Calculated properties

Q: What does ωB97X-D3(BJ) give for gaseous TeO2Cl2 (name: dichlorodioxotellurium)?
A: The ZPE correction is 0.227 eV, the lowest harmonic vibrational wavenumber is 134 cm^-1 and the maximum harmonic wavenumber ν̃_max is 945 cm^-1.

Task: estimate the ωB97X-D3(BJ) result for gaseous GeCl3(OAc) (name: (acetato)trichlorogermane).
Answer: ZPE correction 1.542 eV

Q: What does ωB97X-D3(BJ) give for gaseous MeOCH2CH2OMe (name: 1,2-dimethoxyethane)?
A: The ZPE correction is 3.877 eV.

Task: estimate the ωB97X-D3(BJ) result for gaseous Mo(NH2)2⁻ (quartet, anion of: diamidomolybdenum).
Answer: ZPE correction 1.312 eV, lowest harmonic vibrational wavenumber 73 cm^-1 and maximum harmonic wavenumber ν̃_max 3613 cm^-1

Task: estimate the ωB97X-D3(BJ) result for gaseous Ru(NH2)2⁺ (doublet, cation of: diamidoruthenium).
Answer: ZPE correction 1.431 eV, lowest harmonic vibrational wavenumber 192 cm^-1 and maximum harmonic wavenumber ν̃_max 3595 cm^-1

Q: What does ωB97X-D3(BJ) give for gaseous In(CF3)⁺ (doublet, cation of: (trifluoromethyl)indium)?
A: The ZPE correction is 0.354 eV, the lowest harmonic vibrational wavenumber is 65 cm^-1 and the maximum harmonic wavenumber ν̃_max is 1330 cm^-1.

Task: estimate the ωB97X-D3(BJ) result for gaseous MoOCl2⁺ (doublet, cation of: dichlorooxomolybdenum).
Answer: ZPE correction 0.167 eV

Q: What does ωB97X-D3(BJ) give for gaseous Nb(NtBu)Br⁻ (quartet, anion of: bromo(tert-butylimido)niobium)?
A: The ZPE correction is 3.438 eV.

Q: What does ωB97X-D3(BJ) give for gaseous AlMe(NHMe)⁻ (singlet, anion of: methyl(methylamido)aluminium)?
A: The ZPE correction is 2.379 eV.

Q: What does ωB97X-D3(BJ) give for gaseous AlCl2(NH2) (name: amidodichloroaluminium)?
A: The ZPE correction is 0.798 eV, the lowest harmonic vibrational wavenumber is 150 cm^-1 and the maximum harmonic wavenumber ν̃_max is 3710 cm^-1.

Q: What does ωB97X-D3(BJ) give for gaseous Zr(O)H2⁺ (doublet, rearranged, cation of: dihydridooxozirconium)?
A: The ZPE correction is 0.486 eV.

Task: estimate the ωB97X-D3(BJ) result for gaseous IrBr2 (name: iridium dibromide).
Answer: ZPE correction 0.041 eV